DFT results

[DFT-HSE06] AgAsIn2Se2 (space group I-4m2): computed minimum direct band gap = 0.54 eV
[DFT-r2SCAN] HgPd (space group P6/mmm), NSP calculation: ΔE_f = -0.21 eV per atom [experiment: HgPd (P4/mmm): formation enthalpy -11.3 kcal/mol]
[DFT-PBE] LiHfIrGe (space group F-43m): net magnetization = 0.00 μB per atom
[DFT-HSE06] Ra2BiTaO6 (space group C2): computed minimum direct band gap = 3.22 eV, mass density = 9.43 g cm⁻³, energy above the lowest-energy combination of other phases = 25 meV per atom